## amorphous phase of In-Ga-Zn-O with 1:1:2 cation stoichiometry, O atom (bonded to 2 In and 2 Zn; 2.72 Å from the defect) at an O vacancy (charge 0; the missing O was bonded to 2 In and 1 Ga; nearest metals Ga at 1.5 Å, In at 1.7 Å, In at 2.2 Å, Ga at 3.3 Å and Ga at 3.5 Å)
r2SCAN results
remark: such values missed their lab check; a learned potential made the glass
quadrupole coupling C_Q of ¹⁷O: -3.73 MHz
field-gradient asymmetry η: 0.66

## amorphous In-Ga-Zn oxide (In:Ga:Zn = 3:2:1), O atom (bonded to 1 In, 1 Ga and 1 Zn; 3.02 Å from the defect) at interstitial H (charge +1; as a hydroxyl; nearest metals Ga at 2.4 Å, Ga at 2.6 Å, Ga at 2.6 Å, In at 2.6 Å and In at 2.9 Å)
LAK on r²SCAN geometries results
remark: such values missed their lab check; a learned potential made the glass
quadrupole coupling C_Q of ¹⁷O: 6.21 MHz